Calculated properties

According to HSE06-D3(BJ)//r2SCAN+rVV10, the reaction Si-H* + In(acac)3 → Si-In(acac)2* + Hacac (ligand exchange on a hydrogen-ended surface) on Si(100)-(2×1), with one H on each dimer atom (1.18 nm² cell) (remark: its k-points omit Γ, so the gap may be too wide) has a computed energy gap of the unreacted thin slab including surface states of 2.12 eV, a slab HOMO energy vs. vacuum before reaction of -5.50 eV, a slab LUMO energy relative to vacuum before the reaction step of -3.38 eV, a computed thin-slab Eg including surface states after reaction and desorption of any gaseous byproduct of 2.13 eV, a slab HOMO energy vs. vacuum after reaction (any gas-phase product removed) of -4.83 eV and a slab LUMO energy relative to vacuum after the reaction step (any gaseous product removed) of -2.70 eV. According to r2SCAN+rVV10, the reaction Sn-O-H* + InMe3 → Sn-O-InMe2* + CH4 (next cycle's ligand exchange; following O-H* + SnCl4 → O-SnCl3* + HCl and then O-SnCl3* + H2O → O-SnCl2(OH)* + HCl and then O-SnCl2(OH)* + H2O → O-SnCl(OH)2* + HCl and then O-SnCl(OH)2* + H2O → O-Sn(OH)3* + HCl; the grafted Sn is bonded to one O and one OH of the surface) on α-cristobalite SiO2(101) surface with 4.9 single silanol groups/nm² (slab area 1.63 nm² per cell) (remark: other bonds change too; the starting surface has a lower form) has a computed band gap of the thin slab at the transition state (surface states included) of 3.82 eV and a computed thin-slab Eg including surface states after reaction and desorption of any gaseous byproduct of 3.69 eV. At the r2SCAN+rVV10 level, the etch step (*N)2(*NH)Si(SH) + HCl(g) → (*N)2(*NH)SiCl + H2S(g) (HCl replacing SH) on (0001) surface of β-Si3N4 terminated by NH2 (6.0 nm⁻²) and NH (6.0 nm⁻²) (supercell cross-section 1.50 nm²) shows a computed E_gap (thin slab, incl. surface states, before reaction) of 3.91 eV and a computed band gap Eg of the thin slab after reaction (surface states included, any gas-phase product removed) of 3.91 eV. According to HSE06-D3(BJ)//r2SCAN+rVV10, the etch step (*Ge)3GeBr + Br2(g) → (*Ge)2GeBr2 + *GeBr (Br2 breaking the Ge-Ge back bond) on Ge(111):Br (1 Br per top Ge) (supercell cross-section 1.25 nm²) (remark: its k-points omit Γ, so the gap may be too wide) has a computed E_gap (thin slab, incl. surface states, before reaction) of 1.68 eV, a slab HOMO energy vs. vacuum before the reaction step of -6.07 eV and a lowest unoccupied level of the slab relative to the vacuum level before reaction of -4.39 eV. According to HSE06-D3(BJ)//r2SCAN+rVV10, the etch step (*Ge)GeH3 → *GeH + GeH2(g) (GeH2 leaving; once the site has reacted with 2 H2) on Si0.5Ge0.5(100)-(2×1):H (one H per dimer atom) (supercell cross-section 1.22 nm²) (remark: its k-points omit Γ, so the gap may be too wide; one random arrangement of the alloy) has a computed E_gap (thin slab, incl. surface states, before reaction) of 2.19 eV, a slab HOMO energy vs. vacuum before the reaction step of -5.31 eV and a lowest unoccupied level of the slab relative to the vacuum level before reaction of -3.12 eV. At the HSE06-D3(BJ)//r2SCAN+rVV10 level, the reaction O-H* + TiCp(NMe2)3 → O-Ti(C5H5)(NMe2)2* + HNMe2 (first ligand exchange) on hydroxylated α-Al2O3(0001) (15.3 bridging OH nm⁻²) (slab area 1.37 nm² per cell) (remark: other bonds change too) shows a computed thin-slab Eg including surface states after reaction and desorption of any gaseous byproduct of 3.42 eV, a slab HOMO energy vs. vacuum after reaction (any gas-phase product removed) of -5.41 eV and a slab LUMO energy relative to vacuum after the reaction step (any gaseous product removed) of -1.99 eV.